CaPtSi (calcium platinum silicide) [P4/nmm, #129]; r²SCAN; density 7.144 g/cm³; mean nearest-neighbor separation 2.687 angstrom; a-axis length 4.276 angstrom; lattice parameter c 6.693 angstrom; avg. NN distance at the Pt site (4 neighbors) 2.489 angstrom
ZrAgGa [C2/m]; r²SCAN; density 8.077 g/cm³; mean nearest-neighbor separation 2.610 angstrom; a-axis length 9.998 angstrom; b 4.047 angstrom; lattice parameter c 6.807 angstrom; β (conventional cell) 126.6 deg
ordered FrAuSe0.5S0.5 [Amm2, #38]; r²SCAN; density 7.061 g/cm³; mean nearest-neighbor separation 2.790 angstrom; average nearest-neighbor distance around Se (CN = 2) 2.439 angstrom; average nearest-neighbor distance around S (CN = 2) 2.319 angstrom
ScAlN2 [Amm2]; HSE06; density 4.185 g/cm³; mean nearest-neighbor separation 2.043 angstrom; a-axis length 4.326 angstrom; b 4.330 angstrom; lattice parameter c 12.70 angstrom; avg. NN distance at the Al site (6 neighbors) 2.127 angstrom
ZrTa3Ge2 [I4mm]; r²SCAN; density 12.09 g/cm³; mean nearest-neighbor separation 2.727 angstrom; a-axis length 3.841 angstrom; lattice parameter c 14.52 angstrom; mean first-shell distance at the Ta site 2.746 angstrom
CsKPdI4 (cesium potassium palladium iodide) [Pmmm, #47]; HSE06; density 3.849 g/cm³; mean nearest-neighbor separation 2.978 angstrom; a-axis length 4.905 angstrom; b 8.063 angstrom; lattice parameter c 8.575 angstrom; average I nearest-neighbor distance 2.632 angstrom
ZnNS3 [C2/m, #12]; r2SCAN+D3(BJ); density 3.437 g/cm³; mean nearest-neighbor separation 1.862 angstrom; a-axis length 5.602 angstrom; b 9.694 angstrom; lattice parameter c 6.568 angstrom; β (conventional cell) 108.0 deg
In6As5Sb [P3m1, #156]; r²SCAN (remark: doubtful: two programs disagree under PBEsol); density 5.537 g/cm³
Cu-Au compound CuAu2 [C2/m, #12]; r²SCAN; density 16.17 g/cm³; mean nearest-neighbor separation 2.726 angstrom; a-axis length 8.818 angstrom; b 3.930 angstrom; lattice parameter c 5.646 angstrom; β (conventional cell) 106.1 deg
PtTeBr2 [P21/m]; r2SCAN+rVV10; density 7.000 g/cm³; mean nearest-neighbor separation 2.591 angstrom; a-axis length 7.659 angstrom; b 3.787 angstrom; lattice parameter c 8.489 angstrom; β (conventional cell) 111.6 deg
BaY2S3 [P-3m1]; r²SCAN; density 4.706 g/cm³; mean nearest-neighbor separation 2.840 angstrom; a-axis length 4.029 angstrom; lattice parameter c 10.32 angstrom; avg. NN distance at the Ba site (6 neighbors) 3.126 angstrom
ZnPb4S4Te [Imm2, #44]; r²SCAN; density 5.714 g/cm³; mean nearest-neighbor separation 2.744 angstrom; a-axis length 4.384 angstrom; b 4.392 angstrom; lattice parameter c 34.71 angstrom; avg. NN distance at the Pb site (4 neighbors) 2.910 angstrom
MgZn5Se6 (magnesium zinc selenide) [P3m1, #156]; r²SCAN; density 4.899 g/cm³; mean nearest-neighbor separation 2.460 angstrom; a-axis length 4.034 angstrom; lattice parameter c 19.84 angstrom; avg. NN distance at the Se site (4 neighbors) 2.474 angstrom
Hf3Si5 (hafnium silicide) [P-62m, #189]; r²SCAN; density 8.667 g/cm³; mean nearest-neighbor separation 2.533 angstrom; a-axis length 6.331 angstrom; lattice parameter c 3.731 angstrom; avg. NN distance at the Hf site (10 neighbors) 2.824 angstrom
Hf2AlC [R3m]; r²SCAN; density 9.926 g/cm³; mean nearest-neighbor separation 2.443 angstrom; a-axis length 3.254 angstrom; lattice parameter c 21.67 angstrom; avg. NN distance at the Al site (13 neighbors) 3.174 angstrom; vs expt.: Hf2AlC (P63/mmc): density = 9.94 g/cm³ (theoretical density from lattice parameters)
InZrCu4 [F-43m]; r²SCAN; density 8.754 g/cm³; mean nearest-neighbor separation 2.628 angstrom; a-axis length 7.042 angstrom; avg. NN distance at the Zr site (16 neighbors) 2.951 angstrom
Sr2TiSnO6 (strontium titanium tin oxide) [I4/m, #87]; r²SCAN; density 5.780 g/cm³; mean nearest-neighbor separation 2.099 angstrom; a-axis length 5.598 angstrom; lattice parameter c 8.026 angstrom; average nearest-neighbor distance around Ti (CN = 6) 1.959 angstrom; average nearest-neighbor distance around Sn (CN = 6) 2.048 angstrom
Cu-Al compound CuAl5 [P2/m, #10]; r²SCAN; density 3.644 g/cm³; mean nearest-neighbor separation 2.714 angstrom; a-axis length 4.770 angstrom; b 2.784 angstrom; lattice parameter c 6.811 angstrom; β (conventional cell) 90.90 deg
Al2Ga3N2Sb3 [R3m, #160]; r²SCAN; density 5.072 g/cm³; mean nearest-neighbor separation 2.237 angstrom; a-axis length 3.888 angstrom; lattice parameter c 49.25 angstrom; avg. NN distance at the Sb site (4 neighbors) 2.591 angstrom
Au5Se (gold selenide) [P-62m, #189]; r²SCAN; density 16.22 g/cm³; mean nearest-neighbor separation 2.918 angstrom; a-axis length 5.112 angstrom; lattice parameter c 4.810 angstrom; avg. NN distance at the Au site (12 neighbors) 2.947 angstrom
Nb3Ta4Mo [P4/mmm]; r²SCAN; density 12.91 g/cm³; mean nearest-neighbor separation 2.825 angstrom; a-axis length 3.273 angstrom; lattice parameter c 13.19 angstrom; mean first-shell distance at the Ta site 2.957 angstrom
Nb-Pt-Tl compound NbPtTl [F-43m, #216]; r²SCAN; density 13.14 g/cm³; mean nearest-neighbor separation 2.724 angstrom; a-axis length 6.291 angstrom; avg. NN distance at the Tl site (4 neighbors) 2.724 angstrom
ordered Cs0.5Rb0.5O [C222_1, #20]; r²SCAN; density 4.293 g/cm³; mean nearest-neighbor separation 2.183 angstrom; a-axis length 7.327 angstrom; b 7.525 angstrom; lattice parameter c 7.026 angstrom; average nearest-neighbor distance around Cs (CN = 6) 2.961 angstrom
ordered Sn0.25Si0.75O2 [Cmmm, #65]; r²SCAN; density 5.194 g/cm³; mean nearest-neighbor separation 1.805 angstrom; a-axis length 6.021 angstrom; b 6.212 angstrom; lattice parameter c 5.657 angstrom; avg. NN distance at the Sn site (6 neighbors) 2.003 angstrom
MnPtO3 (manganese platinum oxide) [R-3, #148]; r²SCAN; density 8.732 g/cm³; mean nearest-neighbor separation 2.032 angstrom; a-axis length 5.274 angstrom; lattice parameter c 14.12 angstrom; avg. NN distance at the Mn site (6 neighbors) 2.188 angstrom
Sr-Li-Pt-Pb compound SrLi2PtPb [I4mm, #107]; r²SCAN; density 7.245 g/cm³; mean nearest-neighbor separation 2.832 angstrom; a-axis length 4.148 angstrom; avg. NN distance at the Li site (8 neighbors) 2.878 angstrom
zinc-blende HgTe, -1% uniaxial strain along [110]; r²SCAN; density 7.678 g/cm³; mean nearest-neighbor separation 2.845 angstrom; distance from tellurium to the closest atom in its first coordination shell 2.845 angstrom; maximum first-shell bond length around tellurium 2.847 angstrom; mean strain normal to the load axis 0.351 %; vs expt.: unstrained HgTe (F-43m): density = 8.17 g/cm³
GaAl3PNAs2 [Cm]; r²SCAN; density 3.870 g/cm³; mean nearest-neighbor separation 2.155 angstrom; a-axis length 7.480 angstrom; b 7.482 angstrom; lattice parameter c 5.298 angstrom; β (conventional cell) 90.15 deg
AgPS [Pnma, #62]; r²SCAN; density 4.568 g/cm³; mean nearest-neighbor separation 2.178 angstrom; a-axis length 11.98 angstrom; b 3.535 angstrom; lattice parameter c 5.865 angstrom; avg. NN distance at the P site (4 neighbors) 2.269 angstrom
ordered AgIn0.5Al0.5OSe [P1, #1]; HSE06; density 5.710 g/cm³; mean nearest-neighbor separation 2.139 angstrom; a-axis length 5.634 angstrom; b 5.698 angstrom; lattice parameter c 6.065 angstrom; avg. NN distance at the O site (4 neighbors) 2.196 angstrom
Zr2PbGeS6Se2 [Cm]; r2SCAN+D3(BJ); density 4.753 g/cm³; mean nearest-neighbor separation 2.387 angstrom; a-axis length 14.25 angstrom; b 3.684 angstrom; lattice parameter c 10.82 angstrom; β (conventional cell) 90.40 deg
LiVO2 (lithium vanadium oxide) [R-3m, #166]; PBEsol; density 4.545 g/cm³; mean nearest-neighbor separation 2.008 angstrom; a-axis length 2.765 angstrom; lattice parameter c 14.88 angstrom; avg. NN distance at the V site (6 neighbors) 1.994 angstrom; vs expt.: density = 4.4 g/cm³, a = 2.84, c = 14.7 Å (α-NaFeO2 type)